First-principles data

Within rev-vdW-DF2, an ordered monolayer of the phosphonic acid C6H2F5O3P (R-PO(OH)2 → RPO3H* + ½ H2, R = pentafluorophenyl) on unmodified gold (111) (remark: not checked against measurements; without the herringbone reconstruction; a small difference, which magnifies errors) is found to have a reaction energy per added molecule (on going from 2.75 to 3.43 per nm², negative if favourable) of -1.2 eV and a reaction energy per added molecule (on going from 3.43 to 3.92 per nm², negative if favourable) of -1.2 eV.

Within optB88-vdW on rev-vdW-DF2 geometries, an ordered monolayer of the carboxylic acid C19H38O2 (R-COOH → RCOO* + H*, R = octadecyl, H* on a surface anion) on pristine (110) surface of rutile TiO$_{2}$ (remark: not checked against measurements; sensitive to the slab's thickness; a small difference, which magnifies errors; at one density or more, not every molecule is bonded to the surface; at one density or more, protons moved, so the layer isn't quite the equation's product) is found to have a reaction energy per added molecule (on going from 3.49 to 5.23 per nm², negative if favourable) of -3.1 eV.

Within rev-vdW-DF2, an ordered monolayer of the sulfonic acid C12H26O3S (R-SO3H → RSO3* + ½ H2, R = dodecyl) on unmodified iridium (111) (remark: not checked against measurements; a thicker slab probably binds a little more strongly; a small difference, which magnifies errors) is found to have a reaction energy per added molecule (on going from 3.93 to 4.49 per nm², negative if favourable) of -1.6 eV and a reaction energy per added molecule (on going from 4.49 to 5.24 per nm², negative if favourable) of -0.6 eV.